Simulation summary

Formula & Symmetry & System & Functional & Result \\
\hline
ordered Ba$_{0.5}$Sr$_{0.5}$La$_{2}$Re$_{4}$O$_{12}$ & Pm, no. 6 & - & HSE06 & magnetic moment 0.0 μB per atom \\
indium telluride (InTe$_{2}$) & C2/m, no. 12 & - & r2SCAN+rVV10 & volume 37 Å³ per atom \\
Ba$_{3}$Fe$_{2}$Sc$_{2}$Ge$_{2}$O$_{5}$ & I4/mmm, no. 139 & - & r2SCAN & formation energy -2.3 eV per atom \\
Ta$_{3}$V intermetallic & Pm$\bar{3}$n, no. 223 & - & r2SCAN & volume 17 Å³ per atom \\
LiAlB$_{4}$C$_{4}$ & P2$_{1}$/c, no. 14 & - & r2SCAN & shear modulus 131 GPa; Young's modulus 307 GPa \\
Li$_{24}$Zr$_{6}$O$_{19}$(O$_{2}$)$_{5}$ & P1, no. 1 & - & HSE06 & theoretical least direct gap 4.30 eV \\
LiSbF$_{6}$ (lithium hexafluoroantimonate) & R$\bar{3}$, no. 148 & - & r2SCAN & volume 13 Å³ per atom \\
ZrNb2MoAs4 & Pm & - & r2SCAN & density 7.63 g/cm³; energy above competing phases 95 meV/atom; cohesive energy 5.17 eV/atom; states at Fermi level 0.37 per eV per atom \\
niobium iron aluminum carbide (NbFe$_{2}$AlC$_{2}$) & P6$_{3}$/mmc, no. 194 & (0001) facet, NM calculation & PBEsol & surface energy 2.2 J/m² \\
lanthanum platinum selenide (La$_{2}$PtSe$_{4}$) & P2$_{1}$/c, no. 14 & - & the learned potential PET-MAD, at its own relaxed structure and not DFT's & volume in a learned potential, at its own relaxed structure 25.72 Å³ per atom; formation energy in a learned potential, at its own relaxed structures -1.762 eV per atom; energy above rivals in a learned potential, at its own relaxed structures 25 meV per atom \\
K$_{5}$TiWO$_{2}$F$_{11}$ & Cm, no. 8 & - & r2SCAN & formation energy -3.1 eV per atom \\
Mg4BAsSe4 & P63mc & - & r2SCAN+rVV10 & volume 19 Å³ per atom \\